Computed values

| crystal | symmetry | system | method | remark | γ_surf [J/m2] |
|---|---|---|---|---|---|
| Fe9Hf2Th | P6_3/mmc, No. 194 | (10-10) surface plane | r2SCAN | - | 2.22 |
| Fe2MnB | Pnma, No. 62 | (2 1 0) surface plane | PBEsol | - | 3.45 |
| cubic Hf3N4 | - | (2 1 1) surface plane | r2SCAN | may be polar | 2.21 |
| FeSi | C2/m, No. 12 | (2 0 1) surface plane | r2SCAN | - | 1.91 |